Relaxed structures from a DFT study of Ni on Si's site at the Si core of the Lomer edge dislocation in SiC (F-43m)

They can include metastable forms and reference structures, such as a clean host or a free molecule. Learned potentials proposed many of the starting structures, and made any amorphous part.

The defect in the dipole's cell (C280NiSi279, charge -2), relaxed in r2SCAN:
560
Lattice="15.3561 -15.482 -1.5404 15.3562 15.482 1.5401 0 0 12.3218" pbc="T T T"
Si 15.318 -13.821 0
C 13.918 -12.654 0
C 16.97 -12.726 0
Si 15.751 -9.399 0
Si 18.828 -9.441 0.001
Si 12.74 -9.322 0
Si 9.729 -9.207 0
C 20.433 -8.352 0.001
C 14.279 -8.268 0
C 17.314 -8.303 0.001
C 8.188 -8.196 -0.001
C 11.273 -8.211 0
Si 6.657 -5.155 -0.001
Si 9.73 -5.167 0.003
Si 12.74 -5.077 0.003
Si 15.734 -4.989 0.001
Si 18.822 -4.95 0
Si 21.966 -4.883 0
Si 25.121 -4.882 0
C 8.2 -4.189 0.005
C 11.206 -4.071 0.006
C 5.188 -4.049 -0.003
C 14.168 -3.909 0
C 17.217 -3.861 0
C 20.34 -3.791 0
C 26.749 -3.79 0
C 23.544 -3.693 0
Si 7.047 -1.026 0.011
Si 9.339 -1.04 0.007
Si 4.185 -0.678 -0.002
Si 12.193 -0.677 -0.001
Si 1.132 -0.582 -0.001
Si 15.247 -0.583 0
Si 18.352 -0.517 0
Si 28.736 -0.516 0
Si 21.548 -0.368 0
Si 25.537 -0.367 0
C 15.07 -14.907 1.541
Si 14.077 -11.567 1.54
Si 17.126 -11.633 1.541
C 18.759 -10.558 1.541
C 15.666 -10.491 1.54
C 12.679 -10.378 1.54
Si 8.188 -7.182 1.541
Si 11.276 -7.191 1.542
Si 14.291 -7.199 1.541
Si 17.326 -7.191 1.541
Si 20.436 -7.202 1.541
Si 23.545 -7.206 1.54
C 6.641 -6.178 1.54
C 9.741 -6.186 1.543
C 12.783 -6.125 1.542
C 15.789 -6.083 1.541
C 18.868 -6.075 1.541
C 21.99 -6.035 1.541
Si 8.19 -3.176 1.538
Si 5.261 -3.01 1.54
Si 11.127 -3.021 1.542
Si 14.041 -2.822 1.54
Si 17.096 -2.757 1.541
Si 20.255 -2.665 1.541
Si 26.833 -2.666 1.54
Si 23.542 -2.536 1.541
C 9.609 -2.054 1.544
C 3.933 -1.758 1.541
C 12.448 -1.761 1.54
C 15.466 -1.671 1.54
C 18.561 -1.613 1.541
C 28.53 -1.611 1.54
C 21.773 -1.481 1.541
C 25.317 -1.48 1.541
Si 6.23 1.437 1.539
Si 10.142 1.431 1.54
Si 3.052 1.597 1.539
Si 13.325 1.596 1.539
Si 16.413 1.661 1.54
Si 19.434 1.757 1.54
Si 27.651 1.757 1.54
Si 22.252 2.084 1.541
Si 24.832 2.084 1.54
C 8.187 2.413 1.541
C 4.777 2.661 1.543
C 11.595 2.655 1.54
C 14.761 2.757 1.54
C 17.813 2.83 1.54
C 20.699 3.047 1.541
C 26.386 3.046 1.54
C 23.542 3.32 1.54
Si 6.624 5.944 1.54
Si 9.753 5.944 1.54
Si 12.901 6.037 1.539
Si 15.982 6.085 1.539
Si 18.993 6.163 1.54
Si 22.001 6.276 1.54
C 8.189 7.112 1.541
C 11.3 7.131 1.54
C 14.417 7.178 1.539
C 17.455 7.219 1.539
C 20.46 7.275 1.539
Si 19.007 10.42 1.537
Si 12.913 10.534 1.54
Si 16.005 10.496 1.54
C 14.519 11.623 1.541
C 17.57 11.578 1.54
C 6.779 -2.043 1.552
Si 15.318 -13.821 3.081
C 13.918 -12.654 3.081
C 16.97 -12.725 3.081
Si 15.751 -9.399 3.081
Si 18.829 -9.441 3.08
Si 12.741 -9.324 3.081
Si 9.729 -9.208 3.081
C 20.433 -8.352 3.08
C 14.28 -8.269 3.081
C 17.314 -8.303 3.08
C 8.187 -8.198 3.081
C 11.275 -8.215 3.081
Si 6.652 -5.16 3.081
Si 9.728 -5.165 3.081
Si 12.738 -5.075 3.081
Si 15.734 -4.989 3.081
Si 18.822 -4.95 3.081
Si 21.966 -4.883 3.081
Si 25.121 -4.882 3.081
C 8.192 -4.181 3.081
C 5.182 -4.058 3.081
C 11.202 -4.065 3.081
C 14.167 -3.908 3.081
C 17.217 -3.861 3.081
C 20.34 -3.791 3.081
C 26.749 -3.79 3.081
C 23.544 -3.693 3.081
Si 7.043 -1.036 3.081
Si 9.341 -1.042 3.081
Si 4.184 -0.676 3.081
Si 12.198 -0.678 3.08
Si 1.131 -0.582 3.081
Si 15.249 -0.583 3.081
Si 18.354 -0.518 3.081
Si 28.736 -0.516 3.081
Si 21.549 -0.368 3.081
Si 25.537 -0.367 3.081
C 5.899 0.381 3.081
C 10.483 0.375 3.08
C 2.801 0.515 3.081
C 13.578 0.514 3.08
C 16.664 0.576 3.08
C 19.759 0.673 3.08
C 27.329 0.673 3.081
C 22.724 1.067 3.081
C 24.362 1.067 3.081
Si 8.188 3.578 3.08
Si 4.907 3.764 3.081
Si 11.466 3.761 3.08
Si 14.605 3.85 3.08
Si 17.654 3.917 3.08
Si 20.606 4.099 3.081
Si 26.479 4.098 3.08
Si 23.542 4.287 3.081
C 6.596 4.786 3.081
C 9.779 4.785 3.08
C 12.97 4.922 3.08
C 16.066 4.994 3.08
C 19.052 5.107 3.08
C 22.012 5.268 3.08
C 25.074 5.267 3.08
Si 11.297 8.28 3.08
Si 14.407 8.29 3.08
Si 17.447 8.289 3.079
Si 20.46 8.298 3.08
C 9.744 9.448 3.081
C 12.865 9.409 3.08
C 15.944 9.401 3.08
C 18.956 9.367 3.079
Si 14.64 12.725 3.08
Si 17.698 12.662 3.08
C 16.27 13.812 3.081
C 15.069 -14.907 4.621
Si 14.076 -11.567 4.622
Si 17.126 -11.633 4.622
C 18.757 -10.555 4.618
C 15.666 -10.492 4.621
C 12.679 -10.378 4.621
Si 8.188 -7.182 4.621
Si 11.276 -7.191 4.62
Si 14.291 -7.199 4.62
Si 17.327 -7.192 4.621
Si 20.436 -7.203 4.621
Si 23.544 -7.206 4.621
C 6.641 -6.178 4.622
C 9.741 -6.186 4.618
C 12.783 -6.125 4.619
C 15.79 -6.084 4.621
C 18.869 -6.075 4.621
C 21.989 -6.036 4.621
Si 8.189 -3.176 4.623
Si 5.261 -3.01 4.622
Si 11.127 -3.021 4.62
Si 14.041 -2.822 4.621
Si 17.096 -2.757 4.621
Si 20.255 -2.665 4.621
Si 26.833 -2.666 4.621
Si 23.542 -2.536 4.621
C 9.609 -2.054 4.617
C 6.779 -2.043 4.609
C 3.933 -1.758 4.62
C 12.448 -1.761 4.621
C 15.466 -1.671 4.621
C 18.561 -1.613 4.621
C 28.53 -1.611 4.621
C 21.773 -1.481 4.621
C 25.317 -1.48 4.621
Si 6.23 1.437 4.623
Si 10.142 1.431 4.621
Si 3.052 1.597 4.623
Si 13.325 1.596 4.621
Si 16.413 1.661 4.621
Si 19.434 1.758 4.621
Si 27.651 1.757 4.621
Si 22.252 2.084 4.621
Si 24.832 2.084 4.621
C 8.187 2.413 4.62
C 4.777 2.661 4.619
C 11.595 2.655 4.62
C 14.761 2.757 4.62
C 17.813 2.83 4.62
C 20.699 3.047 4.621
C 26.386 3.046 4.621
C 23.542 3.321 4.621
Si 6.624 5.944 4.621
Si 9.753 5.944 4.621
Si 12.9 6.037 4.621
Si 15.982 6.085 4.621
Si 18.992 6.163 4.621
Si 22.001 6.275 4.621
C 8.189 7.112 4.62
C 11.3 7.131 4.62
C 14.416 7.178 4.621
C 17.454 7.219 4.621
C 20.46 7.274 4.621
Si 19.002 10.414 4.621
Si 12.912 10.534 4.621
Si 16.003 10.494 4.621
C 14.518 11.623 4.621
C 17.569 11.576 4.621
C 5.887 0.379 6.149
Si 15.316 -13.822 6.163
C 13.916 -12.655 6.161
C 16.968 -12.727 6.161
Si 15.751 -9.399 6.161
Si 18.829 -9.444 6.161
Si 12.74 -9.322 6.161
Si 9.729 -9.207 6.162
C 20.433 -8.353 6.161
C 14.279 -8.268 6.161
C 17.315 -8.305 6.161
C 8.188 -8.196 6.162
C 11.273 -8.212 6.162
Si 6.657 -5.155 6.162
Si 9.73 -5.167 6.158
Si 12.74 -5.077 6.159
Si 15.734 -4.99 6.161
Si 18.822 -4.95 6.162
Si 21.966 -4.883 6.161
Si 25.121 -4.882 6.161
C 8.2 -4.189 6.157
C 11.205 -4.07 6.155
C 5.188 -4.049 6.165
C 14.168 -3.91 6.161
C 17.217 -3.861 6.161
C 20.34 -3.791 6.162
C 26.749 -3.79 6.161
C 23.544 -3.693 6.161
Si 7.047 -1.026 6.15
Si 9.338 -1.04 6.154
Si 4.185 -0.678 6.163
Si 12.193 -0.677 6.162
Si 1.132 -0.582 6.163
Si 15.247 -0.583 6.161
Si 18.352 -0.517 6.161
Si 28.736 -0.516 6.162
Si 21.548 -0.368 6.161
Si 25.537 -0.367 6.161
C 10.48 0.376 6.16
C 2.801 0.514 6.161
C 13.575 0.513 6.16
C 16.662 0.576 6.161
C 19.758 0.673 6.161
C 27.328 0.673 6.161
C 22.723 1.067 6.161
C 24.362 1.067 6.161
Si 8.186 3.578 6.163
Si 4.907 3.768 6.159
Si 11.46 3.756 6.164
Si 14.602 3.849 6.162
Si 17.653 3.917 6.161
Si 20.606 4.099 6.162
Si 26.478 4.098 6.161
Si 23.542 4.287 6.162
C 6.597 4.787 6.159
C 9.778 4.786 6.16
C 12.967 4.919 6.162
C 16.064 4.992 6.162
C 19.051 5.107 6.162
C 22.011 5.268 6.162
C 25.073 5.267 6.162
Si 11.297 8.28 6.161
Si 14.407 8.29 6.161
Si 17.447 8.289 6.162
Si 20.46 8.298 6.162
C 9.744 9.447 6.161
C 12.865 9.409 6.161
C 15.945 9.401 6.161
C 18.956 9.367 6.163
Si 14.64 12.725 6.161
Si 17.697 12.662 6.162
C 16.27 13.812 6.161
C 6.811 -2.037 7.643
C 15.062 -14.908 7.702
Si 14.076 -11.566 7.702
Si 17.126 -11.634 7.702
C 18.759 -10.559 7.702
C 15.665 -10.492 7.702
C 12.678 -10.378 7.702
Si 8.188 -7.179 7.702
Si 11.274 -7.188 7.702
Si 14.29 -7.198 7.701
Si 17.327 -7.193 7.702
Si 20.436 -7.204 7.702
Si 23.544 -7.207 7.701
C 6.643 -6.173 7.703
C 9.739 -6.18 7.702
C 12.782 -6.123 7.701
C 15.79 -6.084 7.701
C 18.868 -6.076 7.702
C 21.989 -6.036 7.702
Si 8.187 -3.16 7.702
Si 5.281 -2.979 7.707
Si 11.134 -3.028 7.694
Si 14.041 -2.823 7.701
Si 17.095 -2.757 7.702
Si 20.254 -2.665 7.702
Si 26.833 -2.665 7.701
Si 23.542 -2.536 7.702
C 9.622 -2.066 7.678
C 3.93 -1.753 7.702
C 12.449 -1.765 7.699
C 15.464 -1.672 7.701
C 18.56 -1.613 7.702
C 28.53 -1.611 7.701
C 21.772 -1.481 7.702
C 25.316 -1.48 7.701
Si 6.201 1.401 7.716
Si 10.098 1.43 7.701
Si 3.051 1.593 7.708
Si 13.308 1.596 7.7
Si 16.407 1.661 7.701
Si 19.431 1.758 7.701
Si 27.65 1.757 7.702
Si 22.251 2.084 7.702
Si 24.83 2.084 7.702
C 8.198 2.414 7.697
C 11.578 2.644 7.704
C 4.775 2.672 7.691
C 14.752 2.754 7.702
C 17.809 2.829 7.701
C 20.697 3.046 7.702
C 26.385 3.046 7.701
C 23.541 3.32 7.702
Si 6.624 5.942 7.702
Si 9.753 5.944 7.701
Si 12.9 6.037 7.702
Si 15.981 6.085 7.702
Si 18.992 6.163 7.702
Si 22.001 6.276 7.702
C 8.188 7.112 7.701
C 11.3 7.131 7.701
C 14.416 7.178 7.701
C 17.454 7.219 7.703
C 20.46 7.275 7.703
Si 19.007 10.42 7.705
Si 12.913 10.534 7.701
Si 16.005 10.496 7.702
C 14.519 11.623 7.701
C 17.57 11.578 7.702
Si 15.316 -13.822 9.24
C 13.916 -12.654 9.242
C 16.968 -12.726 9.242
Si 15.75 -9.399 9.242
Si 18.829 -9.444 9.242
Si 12.739 -9.322 9.242
Si 9.729 -9.207 9.242
C 20.433 -8.353 9.242
C 14.279 -8.268 9.242
C 17.314 -8.305 9.242
C 8.188 -8.196 9.242
C 11.273 -8.211 9.242
Si 9.725 -5.159 9.242
Si 6.656 -5.147 9.242
Si 12.738 -5.075 9.242
Si 15.734 -4.99 9.242
Si 18.822 -4.95 9.242
Si 21.966 -4.883 9.242
Si 25.121 -4.882 9.241
C 8.195 -4.173 9.242
C 11.203 -4.064 9.242
C 5.192 -4.039 9.242
C 14.167 -3.91 9.241
C 17.216 -3.861 9.242
C 20.34 -3.792 9.242
C 26.749 -3.79 9.241
C 23.544 -3.693 9.242
Si 9.265 -1.143 9.242
Ni 7.037 -0.952 9.242
Si 4.203 -0.666 9.242
Si 12.162 -0.698 9.241
Si 1.129 -0.58 9.242
Si 15.234 -0.586 9.241
Si 18.348 -0.518 9.242
Si 28.734 -0.515 9.242
Si 21.546 -0.369 9.242
Si 25.536 -0.367 9.242
C 10.363 0.349 9.241
C 5.765 0.433 9.242
C 2.783 0.504 9.242
C 13.538 0.512 9.241
C 16.65 0.576 9.241
C 19.753 0.673 9.241
C 27.325 0.672 9.242
C 22.721 1.067 9.242
C 24.36 1.067 9.242
Si 8.19 3.573 9.241
Si 4.908 3.759 9.242
Si 11.458 3.756 9.241
Si 14.601 3.849 9.241
Si 17.652 3.917 9.241
Si 20.605 4.099 9.242
Si 26.478 4.098 9.242
Si 23.541 4.287 9.242
C 6.598 4.782 9.242
C 9.779 4.787 9.241
C 12.966 4.919 9.241
C 16.063 4.992 9.241
C 19.051 5.107 9.242
C 22.011 5.268 9.242
C 25.073 5.267 9.242
Si 11.297 8.28 9.241
Si 14.407 8.291 9.241
Si 17.448 8.292 9.243
Si 20.462 8.301 9.243
C 9.744 9.447 9.241
C 12.866 9.409 9.241
C 15.946 9.402 9.242
C 18.959 9.37 9.244
Si 14.641 12.726 9.241
Si 17.703 12.668 9.242
C 16.268 13.811 9.241
C 15.069 -14.907 10.782
Si 14.076 -11.566 10.782
Si 17.126 -11.633 10.781
C 18.757 -10.555 10.785
C 15.665 -10.491 10.782
C 12.678 -10.378 10.782
Si 8.188 -7.179 10.781
Si 11.274 -7.188 10.781
Si 14.29 -7.198 10.782
Si 17.327 -7.192 10.782
Si 20.436 -7.203 10.782
Si 23.544 -7.206 10.782
C 6.643 -6.173 10.78
C 9.739 -6.18 10.781
C 12.782 -6.123 10.782
C 15.79 -6.084 10.782
C 18.868 -6.075 10.782
C 21.989 -6.036 10.782
Si 8.187 -3.16 10.782
Si 5.281 -2.979 10.776
Si 11.134 -3.028 10.789
Si 14.042 -2.823 10.782
Si 17.095 -2.757 10.782
Si 20.254 -2.665 10.782
Si 26.834 -2.665 10.782
Si 23.542 -2.536 10.782
C 9.623 -2.066 10.805
C 6.811 -2.037 10.84
C 3.93 -1.753 10.781
C 12.449 -1.765 10.783
C 15.465 -1.672 10.782
C 18.56 -1.612 10.782
C 28.53 -1.611 10.782
C 21.772 -1.481 10.782
C 25.316 -1.48 10.782
Si 6.201 1.402 10.767
Si 10.098 1.43 10.782
Si 3.051 1.593 10.776
Si 13.308 1.596 10.782
Si 16.407 1.661 10.782
Si 19.431 1.757 10.782
Si 27.65 1.757 10.781
Si 22.251 2.084 10.782
Si 24.83 2.084 10.782
C 8.198 2.415 10.786
C 11.578 2.644 10.777
C 4.775 2.672 10.792
C 14.752 2.754 10.78
C 17.809 2.829 10.781
C 20.697 3.046 10.782
C 26.385 3.046 10.782
C 23.541 3.32 10.782
Si 6.624 5.942 10.781
Si 9.753 5.944 10.781
Si 12.9 6.037 10.78
Si 15.982 6.085 10.781
Si 18.993 6.164 10.782
Si 22.001 6.276 10.782
C 8.188 7.112 10.782
C 11.3 7.131 10.782
C 14.416 7.178 10.781
C 17.455 7.219 10.781
C 20.461 7.275 10.782
Si 19.011 10.427 10.782
Si 12.913 10.535 10.782
Si 16.006 10.498 10.782
C 14.519 11.624 10.782
C 17.572 11.58 10.782
C 5.887 0.379 12.335
C 10.48 0.376 12.323
C 2.801 0.514 12.323
C 13.575 0.513 12.321
C 16.662 0.576 12.321
C 19.758 0.673 12.322
C 27.328 0.673 12.322
C 22.723 1.067 12.322
C 24.362 1.067 12.322
Si 8.186 3.578 12.32
Si 4.907 3.768 12.324
Si 11.461 3.757 12.318
Si 14.602 3.849 12.32
Si 17.653 3.917 12.321
Si 20.606 4.099 12.322
Si 26.478 4.098 12.322
Si 23.542 4.287 12.322
C 6.597 4.787 12.324
C 9.778 4.786 12.323
C 12.967 4.919 12.319
C 16.064 4.992 12.32
C 19.051 5.107 12.322
C 22.012 5.268 12.322
C 25.073 5.267 12.322
Si 11.297 8.28 12.322
Si 14.408 8.291 12.321
Si 17.449 8.292 12.321
Si 20.462 8.301 12.321
C 9.744 9.447 12.322
C 12.866 9.409 12.322
C 15.946 9.402 12.321
C 18.959 9.37 12.32
Si 14.641 12.726 12.322
Si 17.703 12.668 12.321
C 16.268 13.811 12.322
